DFT results

- amorphous HfO2 with 6.7 OH per nm², then modified (added HF: 0.8 per nm²), recoil ejection of F from the surface, 1.19 nm² slab at 0 K, F launched at 8.904 eV along the outward normal from 0.48 Å below the top atom, 1 bond to substrate Hf, single run: r2SCAN molecular dynamics (remark: the fragment may still share charge with the slab where its flight was stopped; a learned potential made the glass) backward pull on the F atom 5.79 fs into the trajectory 2.64 eV/Å, backward pull on the F atom 12.06 fs into the trajectory 2.22 eV/Å, backward pull on the F atom 17.75 fs into the trajectory 1.76 eV/Å, backward pull on the F atom 25.09 fs into the trajectory 1.38 eV/Å, backward pull on the F atom 33 fs into the trajectory 1.06 eV/Å, backward pull on the F atom 39.98 fs into the trajectory 0.83 eV/Å
- initially bare Al(110), then modified (added F: 1.1 per nm²), recoil ejection of F from the surface, kick along the outward normal to the F atom, which has 1 F-Al bond to the surface and is outermost, 0.90 nm² cell at 0 K, one trajectory after a recoil of 6.581 eV: r2SCAN molecular dynamics (remark: the fragment may still share charge with the slab where its flight was stopped) backward pull on the F atom 74.97 fs into the trajectory 0.21 eV/Å